* TiBaSO2 [P4/mmm]: r2SCAN meta-GGA (remark: doubtful: the cell and its end members may not have kept one structure) excess enthalpy over a mechanical mixture of Pm-3m BaTiO3 and Pm-3m BaTiS3 257.6 meV per atom
* Ti2Ba2S5O [I4/mmm]: rev-vdW-DF2 (remark: doubtful: it includes the strain energy of another functional's geometry) excess enthalpy over a mechanical mixture of Pm-3m BaTiO3 and Pm-3m BaTiS3 35.50 meV per atom